Calculated properties

Bromine interstitial migration in cubic Ni₃Al (trinickel aluminide) in Pm3̄m, cubic (on the way Br takes a site of Ni and pushes that atom out, at the highest saddle for diffusion in three dimensions, Br next to 5 Ni and 2 Al, host Ni displaced off the lattice sites) was studied in DFT (r2SCAN) (remark: run without spin, though r2SCAN would give the crystal moments), where its vibrational energy ħω of Br in the fixed host (lower of two modes across the path) equals 28 meV and its vibrational energy ħω of Br in the fixed host (higher of two modes across the path) equals 35 meV.